First-principles data

1,2,4-triazole adsorbed on amorphous SiO2 with 4.1 F per nm², molecularly adsorbed at 0.69 per nm² by RPBE-D3//r²SCAN+rVV10 (remark: not checked against measurements; one small patch, and a learned potential made the glass; the surface is metastable, as it has a lower form) -> adsorption energy (negative if bound) -0.44 eV
HfCp(NMe2)3 adsorbed on bare rutile SnO2(110), molecularly adsorbed at 0.78 per nm² by RPBE-D3//r²SCAN+rVV10 (remark: not checked against measurements; partly dissociated, with a bond stretched by over 18%; electrons probably enter the slab's conduction band, so it's sensitive to the cell and method; a lower structure may have been missed; depends on the slab's thickness; at best metastable, as a reacted form is lower in r2SCAN+rVV10) -> adsorption energy (negative if bound) -2.50 eV